First-principles data

orthorhombic Y3Ir2Ga2 (space group Pbcm), Mössbauer signal from 193Ir nuclei
functional: r2SCAN
isomer shift against Ir metal (Ir): 1.23 mm/s